DFT results

| Formula | Symmetry | Theory | Formation energy [eV per atom] |
|---|---|---|---|
| OsNiPbO<sub>6</sub> | P312, No. 149 | r²SCAN+U | -1.2 |
| NbMnGe | Pnma | r²SCAN | -0.4 |
| BiCuF6 | C2/m | r²SCAN+U+rVV10 | -2.0 |
| InCuZr<sub>4</sub>N<sub>2</sub> | P-6m2, No. 187 | r²SCAN | -1.1 |